WC (space group P-6m2), Ar migration by the interstitial mechanism, at rest Ar takes a site of C and pushes that atom out, at the highest saddle for diffusion in three dimensions, Ar next to 5 W and 4 C, host C displaced off the lattice sites by r2SCAN meta-GGA => shortest Ar-W distance 2.10 Å, shortest Ar-C distance 2.18 Å, distance of Ar from the nearest ideal C site (a vacated one) 1.42 Å, length of Ar's hop 2.07 Å